Simulation summary

[r2SCAN meta-GGA] MgZr2Rh2 in Immm: worst-axis ρ0λ = 16.0 ×10⁻¹⁶ Ω m²
[r2SCAN meta-GGA] orthorhombic Er5Ni2In4 in No. 55: worst-axis ρ0λ = 49.5 ×10⁻¹⁶ Ω m²
[r2SCAN meta-GGA] Mn2Pd9Sb in P4/mmm: worst-axis ρ0λ = 16.0 ×10⁻¹⁶ Ω m², current spin polarisation P = 22 %
[r2SCAN meta-GGA] tetragonal Ni3Pd12Zn in No. 123: worst-axis ρ0λ = 10.5 ×10⁻¹⁶ Ω m², current spin polarisation P = 44 %